| formula | symmetry | theory | result |
|---|---|---|---|
| tetragonal TlIn4Cl5 | I4/m | r²SCAN+rVV10 | electrons per atom (filled shells, Tl 6s) 1.9; band centre from the valence band top (filled shells, Tl 6s) -4.65 eV; electrons per atom (filled shells, Tl 6p) 0.8; electrons per atom (filled shells, In 5s) 1.9; band centre from the valence band top (filled shells, In 5s) -2.83 eV; electrons per atom (filled shells, In 5p) 0.8 |
| CaLaZnSi3 | Fmmm | r2SCAN | electrons per atom (filled shells, Si 3p) 3.2; band centre from the Fermi level (filled shells, Si 3p) -3.54 eV |